Simulation summary

Crystal  Symmetry  Case  Functional  Remark  Result
β-Si3N4  P63/m  Hf on Si's site next to Si on N's site, charge -2, spin 1/2, on the N site with 3 Si at a mean 1.74 Å, about C1 symmetry, nucleus: N with 3 Si at 1.70 to 1.83 Å, 2.73 Å from the atom with the most spin  DD-PBE0 on HSE06 geometries  -  ¹⁴N isotropic hyperfine coupling constant 2.56 MHz; ¹⁴N dipolar HFCC A_dip (A∥ = A_iso + 2A_dip) 1.42 MHz; quadrupolar coupling constant CQ for nitrogen-14 -2.30 MHz; Voronoi spin population of the atom 0.027 electrons
h-boron nitride  P6_3/mmc, no. 194  N antisite on the B site paired with Mg replacing B, at the measured lattice, charge +2, spin 1/2, about C1 symmetry, nucleus: N with 3 B at 1.44 to 1.46 Å, 2.41 Å from the atom with the most spin  PBEsol on HSE06 geometries  -  ¹⁴N isotropic hyperfine coupling constant 5.55 MHz; ¹⁴N dipolar HFCC A_dip (A∥ = A_iso + 2A_dip) 2.79 MHz; quadrupolar coupling constant CQ for nitrogen-14 0.32 MHz; Voronoi spin population of the atom 0.048 electrons
wurtzite AlN  P63mc  Hf on Al's site next to S on N's site, charge +1, spin 1/2, about Cs symmetry, nucleus: N with 4 Al at 1.96 to 1.98 Å and 1 Hf at 2.40 Å, 2.4 Å from the atom with the most spin  HSE06  -  ¹⁴N isotropic hyperfine coupling constant -1.19 MHz; ¹⁴N dipolar HFCC A_dip (A∥ = A_iso + 2A_dip) 1.05 MHz; quadrupolar coupling constant CQ for nitrogen-14 0.47 MHz; asymmetry parameter η 0.73; Voronoi spin population of the atom 0.030 electrons; p-orbital spin population in the atom's PAW sphere 0.004 electrons
baddeleyite (zirconium dioxide)  -  N replacing O paired with Ge replacing Zr, charge 0, spin 1/2, on the O site with 3 Zr at a mean 2.09 Å, about C1 symmetry, nucleus: N with 1 Ge at 1.93 Å and 2 Zr at 2.25 to 2.28 Å, part of the defect and with the most spin  HSE06  this charge is never the stable one  ¹⁴N isotropic hyperfine coupling constant 24.9 MHz; ¹⁴N dipolar HFCC A_dip (A∥ = A_iso + 2A_dip) 38.9 MHz; quadrupolar coupling constant CQ for nitrogen-14 5.28 MHz; asymmetry parameter η 0.86; Voronoi spin population of the atom 0.901 electrons; atomic s spin population ρs (PAW sphere) 0.020 electrons
wurtzite gallium(III) nitride  -  F in an interstitial position paired with Ge replacing Ga, charge +1, spin 1/2, about C1 symmetry, nucleus: N with 4 Ga at 1.94 to 1.97 Å, 2.74 Å from the atom with the most spin  HSE06  this charge is never the stable one  ¹⁴N isotropic hyperfine coupling constant 14.1 MHz; ¹⁴N dipolar HFCC A_dip (A∥ = A_iso + 2A_dip) 4.20 MHz; quadrupolar coupling constant CQ for nitrogen-14 0.24 MHz; asymmetry parameter η 0.33; Voronoi spin population of the atom 0.076 electrons; atomic s spin population ρs (PAW sphere) 0.006 electrons
Si2N2O  Cmc21  F on O's site next to O on N's site, charge +1, spin 1/2, about C1 symmetry, nucleus: N with 3 Si at 1.71 to 1.75 Å, 1.71 Å from the atom with the most spin  r²SCAN on HSE06 geometries  this charge is never the stable one; in a test radical the isotropic part was over 25% off the all-electron value  ¹⁴N isotropic hyperfine coupling constant 21.9 MHz; ¹⁴N dipolar HFCC A_dip (A∥ = A_iso + 2A_dip) 2.77 MHz
4H-silicon carbide  P6_3mc, no. 186  N in an interstitial position paired with S replacing C, 4H polytype, charge 0, spin 1/2, on the hexagonal site of C, about C1 symmetry, nucleus: N with 1 S at 1.59 Å and 2 Si at 1.71 to 1.73 Å, part of the defect, 3.07 Å from the atom with the most spin  DD-PBE0 on HSE06 geometries  this charge is never the stable one  ¹⁴N isotropic hyperfine coupling constant 0.73 MHz; ¹⁴N dipolar HFCC A_dip (A∥ = A_iso + 2A_dip) 0.07 MHz; Voronoi spin population of the atom 0.001 electrons
zinc-blende gallium(III) arsenide  -  N replacing As paired with a Ga antisite on the As site, charge -1, spin 1/2, about C1 symmetry, nucleus: N with 4 Ga at 2.03 to 2.07 Å, part of the defect, 3.96 Å from the atom with the most spin  r²SCAN on HSE06 geometries  in a test radical the isotropic part was over 25% off the all-electron value  ¹⁴N isotropic hyperfine coupling constant -0.81 MHz; ¹⁴N dipolar HFCC A_dip (A∥ = A_iso + 2A_dip) -0.14 MHz
zircon-type ZrSiO4  -  O vacancy paired with N replacing O, charge +2, spin 1/2, about Cs symmetry, nucleus: N with 1 Si at 1.77 Å and 2 Zr at 2.23 to 2.28 Å, part of the defect and with the most spin  HSE06  -  ¹⁴N isotropic hyperfine coupling constant 25.6 MHz; ¹⁴N dipolar HFCC A_dip (A∥ = A_iso + 2A_dip) 39.3 MHz; quadrupolar coupling constant CQ for nitrogen-14 5.28 MHz; asymmetry parameter η 0.37; Voronoi spin population of the atom 0.874 electrons; atomic s spin population ρs (PAW sphere) 0.020 electrons
C  Fd-3m  N on C's site next to N on C's site, charge +1, spin 1/2, about D3d symmetry, nucleus: N with 3 C at 1.48 Å, part of the defect and with the most spin, mean of 2 alike  HSE06  -  ¹⁴N isotropic hyperfine coupling constant 98.2 MHz; ¹⁴N dipolar HFCC A_dip (A∥ = A_iso + 2A_dip) 26.1 MHz; quadrupolar coupling constant CQ for nitrogen-14 -3.19 MHz; asymmetry parameter η 0.00; Voronoi spin population of the atom 0.428 electrons; atomic s spin population ρs (PAW sphere) 0.037 electrons
hexagonal lanthana  P-3m1, no. 164  O vacancy paired with N replacing O, charge 0, spin 1/2, on the O site with 6 La at a mean 2.73 Å and the O site with 4 La at a mean 2.39 Å, about Cs symmetry, nucleus: N with 4 La at 2.33 to 2.41 Å, part of the defect, 4.62 Å from the atom with the most spin  DD-PBE0 on HSE06 geometries  -  ¹⁴N isotropic hyperfine coupling constant 0.86 MHz; ¹⁴N dipolar HFCC A_dip (A∥ = A_iso + 2A_dip) 0.32 MHz; quadrupolar coupling constant CQ for nitrogen-14 0.82 MHz; Voronoi spin population of the atom 0.026 electrons